* low-cristobalite SiO$_{2}$(101) (single-silanol coverage: 4.9 nm⁻²), band of the Si-O stretch of OH bonded to Si (one mode per cell) at the reacting site before the step O-HfCl(OH)2* + H2O → O-Hf(OH)3* + HCl (earlier: HfCl4 binds at O-H and loses Cl as HCl, then H2O replaces the grafted group's Cl with OH, releasing HCl (twice)), 1.6 nm² supercell: DFT-PBEsol (remark: not checked against measurements) out-of-plane IR intensity per cell 40 km/mol
* bare Mo(110) surface, band of the in-plane vibration of H bonded to three Mo (the lower in wavenumber of 2 such; one mode per cell) at the reacting site before the step C5H5* + H* → CpH (earlier: CpH dissociates at a bond to H), 1.1 nm² supercell: DFT-PBEsol (remark: not checked against measurements) out-of-plane IR intensity per cell 0.2 km/mol
* H/Ge(001)-(2×1) (fully covered apart from the reacting sites), band of the rock of GeH3 bonded to Ge (2 modes per cell) at the reacting site before the step GeH3* → GeH* + H2(g) (at the two atoms of one dimer (Ge-GeH3 and Ge-H)), 2.6 nm² supercell: rev-vdW-DF2 (remark: not checked against measurements) out-of-plane IR intensity per cell 0.7 km/mol
* hydroxylated m-HfO$_{2}$($\bar{1}$11) with 2.3 terminal and 2.3 bridging OH groups per nm², band of the bend of OH bonded to two Hf (the lower in wavenumber of 2 such; 2 modes per cell) at the reacting site before the step O-H* + Si(nPr)Cl3 → O-Si(nPr)Cl2* + HCl, 1.3 nm² supercell: rev-vdW-DF2 (remark: not checked against measurements) out-of-plane IR intensity per cell 49 km/mol
* amorphous InGaZnO4 with 6.9 OH per nm², band of the bend of OH bonded to two Zn (the higher in wavenumber of 2 such; one mode per cell) at the reacting site before the step O-H* + Si(OEt)4 → O-Si(OEt)3* + EtOH, 1.2 nm² cell: DFT-PBEsol (remark: not checked against measurements; one small patch, and a learned potential made the glass) out-of-plane IR intensity per cell 1.4 km/mol
* clean (2 × 1) Si(001) surface, band of the twist of SiH2 bonded to C and Ge (mixed with the rock of CH3 bonded to Si; one mode per cell) at the reacting site after the step SiH3CH3(g) → SiH2CH3* + H* (at neighbouring atoms of two dimers in one row (bare Ge and bare Ge)), 2.4 nm² supercell: r²SCAN+rVV10 (remark: not checked against measurements; the product may have lower forms) out-of-plane IR intensity per cell 0.0 km/mol
* amorphous Si3N4 with 4.3 NH2 and 4.3 NH per nm², band of the rock of NH2 bonded to Si (mixed with the Si-N stretch of NH2 bonded to Si; the lower in wavenumber of 2 such; 3 modes per cell) at the reacting site before the step N-H* + SiMe3(NMe2) → N-SiMe3* + HNMe2, 1.2 nm² cell: rev-vdW-DF2 (remark: not checked against measurements; one small patch, and a learned potential made the glass) out-of-plane IR intensity per cell 42 km/mol
* hydroxylated α-Al$_{2}$O$_{3}$(0001) surface with 15.3 bridging OH groups per nm², band of the wag of SiH2 bonded to Cl and O (mixed with the scissor of SiH2 bonded to Cl and O; one mode per cell) at the reacting site after the step O-H* + SiH2Cl2 → O-SiH2Cl* + HCl, 1.4 nm² supercell: r²SCAN+rVV10 (remark: not checked against measurements; the product may have lower forms) out-of-plane IR intensity per cell 17 km/mol
* ruthenium(0001) carrying a quarter monolayer of oxygen in hcp hollows, (2×2), band of the antisymmetric deformation of CH3 bonded to Al and Ru (the lower in wavenumber of 2 such; one mode per cell) at the reacting site after the step AlMe3 → AlMe2* + Me*, 1.0 nm² supercell: rev-vdW-DF2 (remark: not checked against measurements; the product may have lower forms) out-of-plane IR intensity per cell 0.0 km/mol
* bare Ir(111) surface, band of the C-H stretch of CH bonded to two C and Pt (2 modes per cell) at the reacting site after the step Pt(MeCp)Me3 → Pt(MeCp)Me2* + Me*, 1.0 nm² supercell: DFT-PBEsol (remark: not checked against measurements; other bonds also changed, which the equation doesn't show; the product may have lower forms) out-of-plane IR intensity per cell 1.2 km/mol
* Si$_{0.5}$Ge$_{0.5}$(001) slab with 2×1 reconstruction and H passivation of the remaining surface sites, band of the antisymmetric deformation of GeH3 bonded to Si (4 modes per cell) at the reacting site after the step Ge2H6(g) → GeH3* + GeH3* (at the two atoms of one dimer (bare Si and bare Si)), 2.5 nm² supercell: r²SCAN+rVV10 (remark: not checked against measurements; the product may have lower forms) out-of-plane IR intensity per cell 2.8 km/mol